{"compound": "SnGe3 (11-20)", "space_group": "R-3", "system": "t_film = 10.3 Å", "method": "DFT (PBEsol)", "electronic DOS in a window of about ±0.2 eV centered on the Fermi energy [states/eV per atom]": 0.337}